DFT results

With r2SCAN meta-GGA, we obtain for α-Ga2O3 (R-3c) with Sn on 6.25% of the Ga sites (2.6×10²¹ cm⁻³) (periodic array of neutral dopants, at the undoped r2SCAN lattice, no spin-orbit coupling) (remark: not checked against measurements) a Fermi energy measured from the bottom of the conduction band for rigid filling of the undoped host bands with as many electrons of 1.804 eV and a g(E_F) of the undoped host in the rigid-band model at equal electron concentration of 3e+21 per eV per cm³.
With r2SCAN meta-GGA, we obtain for the Ia-3 phase of In2O3 with silicon incorporated at 1.56% of its indium sites (4.8×10²⁰ dopants per cm³) (neutral dopants periodically arranged on sites of symmetry -3 with 6-fold oxygen coordination, undoped lattice constants from r2SCAN, SOC omitted) (remark: not checked against measurements; another form is close in energy, and other methods may prefer it) an E_F relative to the CB edge (undoped host, equal number of excess electrons, jellium countercharge) of 0.846 eV.
Calculations on CdS:Cl (wurtzite, P6₃mc) with Cl replacing 2.78% of the S atoms (5.5×10²⁰ cm⁻³) (periodic dopant array, charge state q = 0, cell fixed to the undoped r2SCAN+rVV10 lattice, no SOC) with LAK on r2SCAN geometries (remark: not checked against measurements) yield an E_F relative to the CB edge (undoped host, equal number of excess electrons, jellium countercharge) of 0.887 eV.
With r2SCAN meta-GGA, we obtain for InGaZnO4 (R3m) with Zr on 4% of the Zn sites (4.9×10²⁰ cm⁻³) (crystal with Ga and Zn in separate layers, periodic array of neutral dopants, at the undoped r2SCAN lattice, no spin-orbit coupling) (remark: not checked against measurements) a height of the Fermi level above the conduction band bottom of 1.117 eV.
With r2SCAN meta-GGA, we obtain for R3m-structured InGaZnO4 with 4.9×10²⁰ Sn atoms per cubic centimeter in place of 4% of its Zn atoms (crystal with separate Ga and Zn layers, neutral dopants in a periodic supercell, undoped r2SCAN lattice parameters, without SOC) (remark: not checked against measurements) a height of the Fermi level above the conduction band bottom of 1.081 eV.
With HSE06 on r2SCAN geometries, we obtain for aluminum-doped cubic ZnS (space group F-43m), 6.25% Zn-site substitution, 1.6×10²¹ cm⁻³ (periodically repeated neutral dopants, lattice constants fixed at the undoped r2SCAN values, no SOC) (remark: not checked against measurements; the sampled k-points may miss some valleys) an E_F relative to the CB edge (undoped host, equal number of excess electrons, jellium countercharge) of 1.279 eV.
With HSE06 on r2SCAN geometries, we obtain for MgZnO2 (Pmc21) with Al on 12.5% of the Zn sites (2.6×10²¹ cm⁻³) (ordered alloy, periodic array of neutral dopants, at the undoped r2SCAN lattice, no spin-orbit coupling) (remark: not checked against measurements) a Fermi energy measured from the bottom of the conduction band for rigid filling of the undoped host bands with as many electrons of 1.589 eV and a g(E_F) of the undoped host in the rigid-band model at equal electron concentration of 3.3e+21 per eV per cm³.
Calculations on γ-InSe in space group R3m with Si on 3.12% of its In sites, N(Si) = 5.3×10²⁰ cm⁻³ (layered bulk, q = 0 dopants in a periodic supercell, site adjacent to 3 Se and 1 In on the +z side of its layer, cell fixed at the host r2SCAN+rVV10 lattice, dopant site 3m, spin-orbit coupling not included) with TASK on r2SCAN+rVV10 geometries (remark: not checked against measurements; another form is close in energy, and other methods may prefer it; the sampled k-points may miss some valleys) yield an E_F relative to the CB edge (undoped host, equal number of excess electrons, jellium countercharge) of 0.687 eV.
Calculations on cubic BN (F-43m) with Se on 3.12% of the N sites (2.7×10²¹ cm⁻³) (periodic array of neutral dopants, at the undoped r2SCAN lattice, no spin-orbit coupling) with HSE06 on r2SCAN geometries (remark: not checked against measurements; the Fermi level is uncertain) yield a height of the Fermi level above the conduction band bottom of 0.686 eV.
With TASK on r2SCAN geometries, we obtain for boron-doped R3m InGaZnO4 with a dopant concentration of 3.1×10²¹ cm⁻³ (25% of the zinc sites) (Ga and Zn ordered into separate layers, periodic C_1h impurity centers in the neutral charge state, lattice vectors from r2SCAN before doping, SOC off) (remark: not checked against measurements; the host is distorted throughout the cell; another form is close in energy, and other methods may prefer it) a height of the Fermi level above the conduction band bottom of 1.831 eV.
With HSE06 on r2SCAN geometries, we obtain for heavily Sb-doped diamond (Fd-3m, doping concentration 5.5 × 10²¹ cm⁻³, 3.12% of C lattice sites) (periodically repeated neutral dopants, lattice constants fixed at the undoped r2SCAN values, no SOC) (remark: not checked against measurements) an E_F relative to the CB edge (undoped host, equal number of excess electrons, jellium countercharge) of 0.670 eV.
With TASK on r2SCAN geometries, we obtain for InN:O (P6_3mc, N_O = 4.5×10²⁰ cm⁻³, substitutional on 1.39% of the N sublattice) (periodically repeated neutral dopants, lattice constants fixed at the undoped r2SCAN values, no SOC) (remark: not checked against measurements) an E_F relative to the CB edge (undoped host, equal number of excess electrons, jellium countercharge) of 1.181 eV.